* SbTe2 (P-3m1): r2SCAN+rVV10 exfoliation energy 22.0 meV/Å², exfoliation energy 108 meV/atom, exfoliation energy from a better stacking 23.9 meV/Å², layer states at Fermi level 0.63 per eV per atom, layer work function 5.19 eV